{"compound": "Mn₂Fe₂Pt₅Ni₇", "space_group": "P2", "method": "PBEsol", "energy of formation [eV/atom]": -0.2}
{"compound": "PtPd3Ni2Si3", "space_group": "Amm2", "system": "(010) surface, 21.1 Å film", "method": "r²SCAN", "density of states within about 0.2 eV of the Fermi level [states/eV per atom]": 0.241}
{"compound": "Sb₂Se₃", "system": "mercury substituting for antimony in a sheet, 1 of 14 replaced", "method": "PBEsol", "lattice constant a [Å]": 3.989, "height between the outermost atoms [Å]": 6.937, "mean distance from the doped site to its 6 nearest neighbours [Å]": 3.188, "change in area per atom [%]": -0.431}
{"compound": "ordered AlTe₀.₅Se₀.₅", "system": "atomically thin sheet", "method": "r²SCAN", "hole mass (harmonic mean over directions) [m_e]": 0.253}
{"compound": "ZnSe", "system": "(101̄0) slab, thickness t ≈ 10 Å", "method": "LDA", "calculated smallest direct gap [eV]": 1.807}
{"compound": "Ba₃ZrSn₂O₉", "space_group": "P3̄m1", "system": "neutral tin vacancy, 45-atom supercell, referenced to the pure elements", "method": "r²SCAN", "defect formation energy [eV]": 12.1}
{"compound": "Sn3Si", "space_group": "Cm", "method": "r²SCAN", "density of states within about 0.4 eV of the Fermi level [states/eV per atom]": 0.076}
{"compound": "Zr2Sn2S4Te3Se", "system": "sheet", "method": "PBE", "density of states within about 0.4 eV of the Fermi level [states/eV per atom]": 0.242}
{"compound": "SiO₂", "space_group": "C222₁", "system": "(110) slab, film 12.9 angstroms in thickness", "method": "PBE+D3(BJ)", "calculated band gap [eV]": 2.3, "observed": "bulk SiO2 (amorphous, fused silica): band gap 9.0 eV (298 K)"}
{"compound": "InGaNAs", "space_group": "R3m", "system": "(112̄0) slab, film 3.7 angstroms in thickness", "method": "PET-MAD-S 1.6 (machine-learned potential)", "surface energy [J/m2]": 0.0}
{"compound": "In2PN", "space_group": "P-4m2", "system": "Sn substituting for In, 1 in 16", "method": "PBE", "lattice constant a [Å]": 3.896, "lattice constant c [Å]": 5.504, "mean distance from the doped site to its 4 nearest neighbours [Å]": 2.346, "change in volume per atom [%]": 0.243}
{"compound": "TiPtS₄", "space_group": "P3̄m1", "system": "neutral platinum vacancy, 24-atom supercell", "method": "LDA", "density of states within about 0.4 eV of the Fermi level [states/eV per atom]": 0.396}
{"compound": "dolomite-type BaB₂TiO₆", "system": "neutral oxygen vacancy, 30-atom supercell", "method": "HSE06", "calculated widest gap near the Fermi level [eV]": 2.374, "calculated gap between filled and empty levels [eV]": 2.374}
{"compound": "delta′-NbN", "space_group": "P63/mmc", "system": "P substituting for N, 5.56% P", "method": "PBE", "lattice constant a [Å]": 3.013, "lattice constant c [Å]": 5.607, "mean distance from the doped site to its 6 nearest neighbours [Å]": 2.355, "change in volume per atom [%]": 2.810}
{"compound": "NbWSe₂Te₂", "space_group": "P3m1", "system": "vanadium substituting for tungsten, 1 of 4 replaced", "method": "PBE", "remark": "doubtful: it includes the strain energy of another functional's geometry", "substitution energy [eV]": -0.6}
{"compound": "CdO", "space_group": "F-43m", "method": "PBE", "lattice constant a [Å]": 5.148}